Within r2SCAN, rhombohedral Zr$_{4}$Ir$_{2}$Co (space group R$\bar{3}$m) (at 4 gigapascals) is found to have a DOS within ~0.2 eV of E$_{F}$ of 0.519 states/eV per atom, a spin polarization around the Fermi energy of 29.79 % and a largest on-site spin moment of 1.527 μB.
Within SCAN, trigonal BaYCu$_{2}$Ga$_{2}$ (space group P$\bar{3}$m1) is found to have a DOS within ~0.2 eV of E$_{F}$ of 0.618 states/eV per atom.
orthorhombic MnPdP (space group Pmmn) (moments aligned in the same direction) was studied in HSE06, where its calculated E$_{g}$ equals 0.00 eV.
HfTi2Zn2Al2 (space group C2/m) (+1.5% biaxial strain in the (001) plane) was studied in PBEsol, where its calculated E$_{g}$ equals 0.00 eV.